At the transition-state theory on PBEsol with r2SCAN+rVV10's prefactor level, a single Zn atom adsorbed on monolayer 1T-ZrS2 (remark: the same calculation in r2SCAN+rVV10 missed its lab check on barriers) shows a site-to-site jump frequency per path along the easiest direction at 25 °C of 25000 s⁻¹, a site-to-site jump frequency per path along the easiest direction at 100 °C of 1.3e+06 s⁻¹, a site-to-site jump frequency per path along the easiest direction at 250 °C of 1.2e+08 s⁻¹ and a site-to-site jump frequency per path along the easiest direction at 400 °C of 1.4e+09 s⁻¹.
According to r2SCAN+rVV10, the band of the bend of CH bonded to two C and Hf (mixed with the C-C stretch of CH bonded to two C and Hf; the highest in wavenumber of 5 such; 2 modes per cell) at the reacting site before the step O-Hf(C5H5)(OH)2* + H2O → O-Hf(OH)3* + CpH (earlier: HfCp(NMe2)3 binds at O-H and loses NMe2 as HNMe2, then H2O replaces the grafted group's NMe2 with OH, releasing HNMe2 (twice)) on (101) surface of α-cristobalite SiO2 with 4.9 Q³ silanols/nm² (A_cell = 1.6 nm²) (remark: such values missed their lab check in r2SCAN+rVV10) has an intensity-weighted harmonic frequency ΣI_iω_i/ΣI_i of 1463 cm^-1 and a ν̃_harm with H replaced by ²H of 1348 cm^-1.
According to LDA on PBEsol geometries, randomly placed Mo atoms on Si sites in MoSi2 (I4/mmm) (12.2 per 100 lattice sites, or 18% of the Si sites, begun with parallel moments) (remark: run without spin, though such a defect may be magnetic; a cell changed shape, which a film might not allow; relaxed without spin) has a density of states at the Fermi level of 0.37 states/(eV atom).
At the RPBE ΔSCF on r2SCAN+rVV10 geometries level, an O atom (bonded to N, and to Ta of the surface) of intact adsorbed NO on distorted, bare (100) slab of cubic TaN (areal coverage of 0.65 per square nanometer) (remark: not checked against measurements; the thin slab distorts; the surface is metastable, as it has a lower form; the slab is probably too thin, so it may be 0.4 eV off; a bond of the surface opens) shows a work-function-corrected O 1s binding energy shift vs. O with 2 bonded H neighbours in H2O vapour (Φ of the adsorbate-free surface added) of -4.85 eV.